Simulation summary

Compound, Space group, System, Theory, Result
LaPd2Sb2, P4/nmm, (103) surface, r²SCAN, work function 4.13 eV
Ca3MgCdSb2Te2, R3m, (0001) surface, r2SCAN+rVV10, surface energy 0.66 J/m²
AuAl31As31I, R3m, -, r2SCANh, volume 23.1 Å³ per atom
ScTi7N8, Fm-3m, (100) surface, r²SCAN, surface energy 1.45 J/m²
Ni2V4MoO15, P-1, -, r2SCAN+U+rVV10, density 4.44 g/cm³; energy above competing phases 47 meV/atom
Rb2Sn2O3, I213, -, r2SCAN+rVV10, net magnetic moment 0.00 μB per atom
gallium(II) oxide, C2/m, NSP calculation, r²SCAN, density 5.26 g/cm³; cohesive energy 4.38 eV/atom; states at Fermi level 0.117 per eV per atom
PbPtTe, P2_13, -, GGA-PBEsol, shear modulus 40 GPa; Young's modulus 105 GPa